Crystal	System	Theory	Shortest Fe–Zn interatomic distance [Å]	k_stretch(Fe–Zn) for the nearest Zn [eV/Å²]	Distance from Fe to each of its 2nd to 3rd closest Zn neighbors [Å]	Bond-stretching force constant between iron and each of its 2nd to 3rd closest zinc atoms [eV/Å²]
zinc oxide	iron in an interstitial position (Fe_i), q = +2, 4 unpaired spins	r²SCAN	2.44	5.2	2.57	4.1